## Al2B3Sb5 in R3m
PET-OMat-S (machine-learned potential) results
arithmetic mean of the Voigt and Reuss shear moduli: 36.44 GPa
Hill-averaged Young's modulus: 92.35 GPa
stiffness matrix element C11: 110.3 GPa
stiffness matrix element C12: 29.34 GPa
stiffness matrix element C13: 43.24 GPa
stiffness matrix element C33: 155.2 GPa